Crystal, Space group, Case, Method, Result
Ca2Rh3PdSb4, "P-4m2, #115", -, DFT (r2SCAN), number of electrons in occupied 5p states per Sb atom 3.6; occupied Sb 5p band centre relative to EF -3.74 eV
K2IBr, "R-3m, #166", -, hybrid DFT (HSE06), theoretical electronic band gap 4.92 eV
Y6CuAg5, "Immm, #71", -, DFT (r2SCAN), "unscreened Drude ħω_p 4.74 eV; minimum principal-axis bare plasma energy ħω_p,min 4.68 eV; lowest-energy plasmon 11.51 eV; plasmonic quality factor −ε1/ε2 at 633 nm 0.58; solar absorptance αs (opaque) 38 %; visible light transmission (VLT) through a 10 nm film 52 %"
RuW2Te4, "P1, #1", 99Ru Mössbauer spectrum, r²SCAN+rVV10, average isomer shift relative to Ru metal -0.45 mm/s